[LDA+SOC] TiZr8 (P6/mmm): theoretical Eg = 0.0 eV
[HSE] Y2NiSi2 (C2/m), (001) surface, 8.8 Å film: theoretical Eg = 0.0 eV